Simulation summary

Calculations on carbon-site germanium (GeC) in MAX-phase Nb2GaC (sublattice concentration 1/8) with r²SCAN-L (remark: doubtful: it includes the strain energy of another functional's geometry) yield a ΔE_sub of 4.08 eV.

Calculations on the (10-10) surface of Ta2AlC MAX phase (space group P63/mmc) (10.6 Å film) with HSEsol+SOC yield an electron work function of 4.29 eV.

With HSE06 hybrid DFT, we obtain for Ti2InN (space group R3m) a D(E) averaged from about 0.2 eV below to about 0.2 eV above E_F of 0.412 states/eV per atom and a mean Fermi speed of 3.857 10⁵ m/s.

With DFT-LDA, we obtain for Ta2Cr3Fe (space group R-3m) a net magnetic moment μ of 0.17 μ_B/atom.

With mBEEF, we obtain for Y2Ga6As7N (space group Amm2) (remark: doubtful: it includes the strain energy of another functional's geometry) a ΔE_f of -0.44 eV atom⁻¹.

With HSE06 hybrid DFT, we obtain for a (100) slab of VRh (space group Cmmm) (thickness t = 17.3 Å) an electron work function of 4.60 eV.

Calculations on Ta2NbRu3GeSi2 (space group Amm2) with N12 yield a volume per atom of 14.8 Å^3/atom.

With r2SCAN meta-GGA, we obtain for silver-site indium (InAg) in SrScAg2 (space group P4/mmm) (sublattice concentration 1/16) a cell parameter a of 3.608 Å, a cell length c of 7.502 Å, an average of the 5 shortest interatomic distances from the doping site of 3.046 Å and a lattice volume change on a per-atom basis of 0.921 %.

With PET-OMAD-S (machine-learned potential), we obtain for a neutral barium-on-calcium antisite defect (BaCa) in Ba2SrCa (space group P4mm) (32-atom supercell, elemental reference states) a formation energy E_f of -0.03 eV.

Calculations on Sc2Ir (space group Fd-3m) with HSE06 hybrid DFT yield a D(E) averaged from about 0.4 eV below to about 0.4 eV above E_F of 0.653 states/eV per atom.

With PBEsol+D3, we obtain for CuAg3Cd2Ge2S4Se4 (space group C2) (remark: doubtful: it includes the strain energy of another functional's geometry) a ΔE_f of -0.30 eV atom⁻¹.

Calculations on Ba2Ag2S2Se (space group C2/m) with PBEsol+D3(BJ) yield an electron band mass of 0.24 m_0.